With rev-vdW-DF2, we obtain for the band of the O-H stretch of hydrogen-bonded OH bonded to Si (one mode per cell) at the reacting site after the step O-H* + MoOCl4 → O-MoOCl3* + HCl on SiO$_2$(101) (α-cristobalite, 4.9 single silanols/nm²) (1.6 nm² cell) (remark: not checked against measurements; the product may have lower forms) an IR intensity per cell with the field normal to the surface of 130 km/mol.